Computed values

| Crystal | Symmetry | Case | Method | Remark | Energy of formation [eV] |
|---|---|---|---|---|---|
| Sr$_{2}$Cu$_{2}$SSeF$_{2}$ | P4mm | neutral copper-on-selenium antisite, 32-atom cell, from the pure elements | SOGGA | doubtful: it includes the strain energy of another functional's geometry | 3.94 |
| Sr$_{4}$RuGaO$_{8}$ | Cmmm | neutral strontium interstitial, 28-atom cell, from the pure elements | PBEsol | not the ground state | 1.27 |
| V$_{15}$Co | Cmmm | neutral vacant vanadium site (site 4 of 7), 32-atom cell, Co-rich | PBEsol | - | 2.88 |
| Y$_{5}$Rh$_{2}$Pt | Fmmm | neutral vacant yttrium site (4-fold site), 32-atom cell, from the pure elements | PBEsol | - | 1.61 |
| MgPt$_{2}$Pd$_{8}$ | P$\bar{1}$ | neutral vacant palladium site (site 4 of 4), 33-atom cell, from the pure elements | PBEsol | - | 1.51 |
| Ti$_{2}$ZrMoC$_{4}$ | R3m | neutral vacant carbon site (next to 3 Mo and 3 Ti), 32-atom cell, from the pure elements | BLYP | doubtful: it includes the strain energy of another functional's geometry | -0.18 |
| Ti$_{2}$Ta$_{2}$Ru$_{3}$Cu | R3m | neutral tantalum-on-ruthenium antisite (site 2 of 3), 32-atom cell, from the pure elements | r2SCAN | doubtful | 0.87 |
| NiAl4 | I4/mmm | neutral Ni vacancy, 45-atom cell, Al-rich | r2SCAN | - | 0.13 |
| RuCo$_{7}$Si$_{8}$ | R3 | neutral vacant cobalt site (site 2 of 3), 32-atom cell, from the pure elements | HSE06 | doubtful: it includes the strain energy of another functional's geometry | 0.84 |
| Zr$_{3}$WN$_{6}$ | Cmc2$_{1}$ | neutral tungsten interstitial, 40-atom cell, from the pure elements | HSE06 | doubtful: it includes the strain energy of another functional's geometry | 4.34 |
| LaSnSe | P4/nmm | neutral vacant lanthanum site, 24-atom cell, from the pure elements | PBEsol | - | 5.12 |
| TiNbMo$_{2}$ | Fm$\bar{3}$m | neutral vacant niobium site, 32-atom cell, from the pure elements | r2SCAN | - | 3.77 |
| ordered Hf$_{0.5}$Ti$_{0.5}$Al$_{2}$ | F$\bar{4}$3m | neutral titanium-on-hafnium antisite, 48-atom cell, from the pure elements | r2SCAN+SOC | - | 0.37 |
| RbNaZnS2 | C2/c | neutral Rb vacancy, 30-atom cell, from the pure elements | OFR2 | doubtful: it includes the strain energy of another functional's geometry | 3.08 |
| Ba$_{2}$CaPt$_{7}$B$_{2}$ | C2/m | neutral platinum interstitial, 36-atom cell, from the pure elements | r2SCAN | - | 3.80 |
| Ba$_{2}$Zr$_{6}$O$_{13}$ | C2/m | neutral vacant oxygen site (site 1 of 7), 42-atom cell, from the pure elements | r2SCAN | - | 6.21 |